One CO molecule in Si$_4$O$_5$N$_2$ in the amorphous state was studied in r²SCAN on r²SCAN+rVV10 geometries (remark: not checked against measurements; a learned potential made the glass; for the intact gas, which may also react with the glass; in some cells a lower site may be missing), where its median migration energy E$_m$ of 5 model cells (deepest site to the peak of the lowest-barrier path across the glass) equals 1.89 eV.
Within rev-vdW-DF2 on r²SCAN+rVV10 geometries, one NH3 molecule in amorphous Si$_{28}$B$_{24}$N$_{54}$C$_8$H$_{10}$ cell representing SiBCN with 8 at.% H (at one cell's bottleneck, in a ring of 6 Si, 3 B, 2 C and 7 N atoms, centred 1.44 Å from the nearest atom of the undisturbed glass, closest contact N to H 1.99 Å) (remark: not checked against measurements; the glass is a bond-switching model; for the intact gas, which may also react with the glass; counted from a lower form of the glass) is found to have a diffusion energy barrier ΔE$_{diff}$ (top of the easiest pathway through the glass, with the lowest-energy site as zero) of 3.07 eV.
One CO molecule in non-crystalline SiCN hydrogenated to 21 at.% H (cell formula Si$_{46}$N$_{32}$C$_{26}$H$_{28}$) was studied in r²SCAN on r²SCAN+rVV10 geometries (remark: not checked against measurements; the glass is a bond-switching model; for the intact gas, which may also react with the glass; may be too low, as a cell with no path isn't counted; in some cells the gas reacts beyond the saddle, or counted from a lower form of the glass), where its median migration energy E$_m$ of 3 model cells (deepest site to the peak of the lowest-barrier path across the glass) equals 1.73 eV.